Simulation summary

Formula	Space group	Case	Theory	Remark	ΔE_sub [eV]
CaCl2	R-3m	S substituting for Cl, 1 in 32	SevenNet-l3i5+D3(BJ) (machine-learned potential)	-	2.60
SnZnPAs	Pmm2	zinc-site aluminum, 1-in-8 replacement	PBE+D3(BJ)	doubtful: it includes the strain energy of another functional's geometry	-0.22
AlTaO4 (aluminium tantalate)	I41md	aluminum-site silicon, 1-in-6 replacement	PBE	-	2.60
HfTiN2	P4/mmm	Cl substituting for N (next to 4 Hf and 2 Ti), under +2% of biaxial strain in the (001) plane, 1 in 16	PBE	doubtful: it includes the strain energy of another functional's geometry	5.09
rock-salt magnesium selenide	-	selenium-site arsenic, 1-in-16 replacement	r²SCAN	-	2.89
Zn2SeS	P-4m2	As substituting for S, 1 in 8	r²SCAN	doubtful	2.52
Au (gold)	-	nickel on a lattice site, 1-in-27 replacement	MACE-MPA-0 (machine-learned potential)	-	0.44
TaNb2C3	P-3m1	V substituting for Nb, 1 in 8	PET-MAD-S 1.6 (machine-learned potential)	-	0.41
CuPt-ordered Ga0.5Al0.5As	-	arsenic-site tellurium (next to 1 Al and 3 Ga), 1-in-14 replacement	PBE	doubtful	0.95
Os2CsO6	I41/amd	cesium-site potassium, 1-in-4 replacement	MACE-MPA-0 (machine-learned potential)	-	0.18
ordered W0.875Mo0.125	C2/m	tungsten-site zirconium (site 3 of 4), 1-in-21 replacement	LAK	doubtful: it includes the strain energy of another functional's geometry	0.30
rhombohedral barium titanium oxide	-	titanium-site tin, 1-in-7 replacement	PBE	-	4.75